Q: What does HSE12 give for MoNbRhTa in #216?
A: The mean density of states in a window of roughly ±0.4 eV centred on E_F is 0.669 states/eV per atom.

Task: estimate the r2SCAN+rVV10 result for Al_V in kagome-staircase nickel orthovanadate (on 1 of 4 sublattice sites).
Answer: substitution energy 2.0 eV